Calculated properties

When Se substituting for As (8-fold site) in Nb4Rh5As5 in I-4 (1 in 15) is calculated with PET-MAD-S 1.6+D3(BJ) (machine-learned potential), the energy of substitution is 0.26 eV.

When GaAlSe3 in C2/m is calculated with HSE06+D3(BJ), the calculated E_gap is 2.24 eV.